DFT results

## MoNiCu (P-6m2, no. 187)
SevenNet-0 (machine-learned potential) results
isotropic shear modulus μ (Hill approximation): 60.61 GPa
E_VRH: 165.8 GPa
C11: 269.2 GPa
C12: 155.9 GPa
C13: 157.2 GPa
C33: 446.7 GPa